{"compound": "Hg2Sb4O5Br4", "space_group": "C2/c", "method": "r²SCAN", "calculated Kane energy parameter of the lowest vertical band-to-band transition [eV]": 1.17}